At the RPBE//rev-vdW-DF2 level, the decomposition CH3CCH2* → CH2CCH2* + H* over Ni-terminated δ-Ni2Si(100), indexed with b < a < c (remark: not checked against measurements) shows a ΔE of reaction with adsorbates at infinite separation of 0.43 eV.
At the RPBE//r2SCAN+rVV10 level, the reaction O-H* + O-Zr(NEtMe)3* → (O)2Zr(NEtMe)2* + HNEtMe (later ligand exchange; following O-H* + Zr(NEtMe)4 → O-Zr(NEtMe)3* + HNEtMe; the grafted Zr is bonded to one O and one OH of the surface) on OH-covered a-InGaZnO4 with 6.9 OH nm⁻² (surface supercell of 1.16 nm²) (remark: not checked against measurements; may be largely strain; one patch of a glass that a learned potential made; other bonds change too) shows a reaction energy with products at infinite separation of -1.02 eV, a reaction energy ΔE before by-product desorption, products adsorbed of -0.91 eV and a product desorption energy of -0.11 eV.
According to rev-vdW-DF2//r2SCAN+rVV10, the reaction Si(nBu)(OH)3 → Si(nBu)(OH)2* + OH* (Si(nBu)(OH)3 = butyltrihydroxysilane) on bare Mo(110) (1.12 nm² cell) (remark: not checked against measurements) has a reaction energy from the separated reactants to the adsorbed products, with the surface annealed of -2.28 eV.
According to r2SCAN+rVV10//rev-vdW-DF2, RhCl(PF3)(ads) → RhCl(ads) + PF3(ads) on Rh(111) (remark: this method puts whole depositions too far uphill; the slab's lower magnetic state isn't used) has a ΔE of reaction with adsorbates at infinite separation of 0.29 eV.